First-principles data

compound; symmetry; case; method; average κ_L at 300 K (BTE, r2SCAN) [W/mK]
Be2CN3Rb; Cmcm; temperature: 300; Boltzmann equation in r2SCAN+rVV10; 18.07